Simulation summary

Formula, Symmetry, System, Method, Remark, E_surf [J/m²]
orthorhombic NbRhAs2, "Pnma, no. 62", "(100) slab, 8.5 Å film", mBEEF, doubtful: it includes the strain energy of another functional's geometry, 1.59